DFT results

bare α-Al2O3(0001), surface Al atom (bonded to 3 O, and to Cl of the adsorbate; 0.2 Å above the adsorbate-free surface's top heavy atom; one of 2 alike) beside intact adsorbed SiH2Cl2, coverage 0.73 per nm² by r²SCAN ΔSCF on r²SCAN+rVV10 geometries (remark: its lab check passed, but had no case like this; at best metastable, as a reacted form is lower) → Al 2p3/2 binding energy shift relative to the substrate peak 0.22 eV, Al 2p3/2 core-level shift excluding final-state screening, relative to the same line of the substrate -0.12 eV, core-hole screening contribution to the Al 2p3/2 BE shift relative to the substrate signal 0.34 eV